Simulation summary

[hybrid DFT (HSE06)] RbK2AgO2 (Pnnm): calculated band gap = 3.0 eV
[GW (G0W0 from r²SCAN)] barium hafnium oxide Ba₂HfO₄ (#55): calculated band gap = 4.9 eV
[DFT (r2SCAN)] Fe3Ir (Pmmn): calculated band gap = 0.0 eV
[DFT (r2SCAN)] intermetallic Co₈Sn (#139): calculated band gap = 0.0 eV
[GW (G0W0 from r²SCAN)] corundum-type Ta₂Mg₄O₉: calculated band gap = 6.9 eV
[hybrid DFT (HSE06)] lithium lanthanum cerium sulfide Li₃La₂CeS₆ (#12): calculated band gap = 2.7 eV
[r²SCAN+U] potassium molybdenum oxide K₃MoO₄ (#31): calculated band gap = 1.2 eV
[DFT (r2SCAN)] strontium silver fluoride SrAg₂F₈ (#82): calculated band gap = 2.2 eV
[r²SCAN+rVV10] K2Ba3I8 (C2/m): calculated band gap = 4.3 eV
[hybrid DFT (HSE06)] SrPt2SnSi (P4/nmm): calculated band gap = 0.0 eV
[hybrid DFT (HSE06)] rubidium cadmium trichloride (RbCdCl₃) (#62): calculated band gap = 5.1 eV
[hybrid DFT (HSE06)] silver diphosphide (AgP₂) (#14): calculated band gap = 1.2 eV